With optB86b-vdW, we obtain for GeSnSi2O8 (#10) a ΔHf of -2.27 eV atom⁻¹.